crystal  space group  case  method  remark  energy of formation [eV]
MgIn2Bi  No. 123  neutral antisite Bi on the In sublattice (Bi_In), vs. pure elements, 32 atoms/cell  DFT (LDA)  doubtful: it includes the strain energy of another functional's geometry  0.1
Ti2ZnAl  No. 123  neutral antisite Al on the Zn sublattice (Al_Zn), vs. pure elements, 32 atoms/cell  DFT-r2SCAN  -  -0.4
ScGeSb3Te7  No. 156  neutral Te-site vacancy (V_Te) (site 4 of 7), vs. pure elements, 36 atoms/cell  DFT (LDA)  doubtful: it includes the strain energy of another functional's geometry  2.2
MgRuNiGa  No. 216  neutral antisite Ni on the Ru sublattice (Ni_Ru), vs. pure elements, 32 atoms/cell  DFT-HSE06  doubtful: it includes the strain energy of another functional's geometry  -0.6